First-principles data

| Compound | Space group | Case | Functional | Remark | Result |
|---|---|---|---|---|---|
| α-Al2O3 | R-3c | Os on Al's site, net spin 1 μB at charge -2 and 0 μB at charge -3 | HISS | one charge is never the lowest (negative U); a lower electronic state was found; such values missed their lab check | E(q = -2, Req of q = -3) − E(q = -2, Req of q = -2) 3.00 eV; E(q = -3, Req of q = -2) − E(q = -3, Req of q = -3) 3.15 eV |
| beryllium–rhodium neutral-atom pair in isolation | - | lowest electronic state found, the interaction energy over the bare nuclei's repulsion | scalar-relativistic r2SCAN | not checked against measurements | Coulomb screening function at an internuclear distance of 0.9 Å 0.0159; Coulomb screening function at an internuclear distance of 1 Å 0.0103; Coulomb screening function at an internuclear distance of 1.1 Å 0.00654; Coulomb screening function at an internuclear distance of 1.2 Å 0.00403; Coulomb screening function at an internuclear distance of 1.3 Å 0.00211; Coulomb screening function at an internuclear distance of 1.4 Å 0.000668 |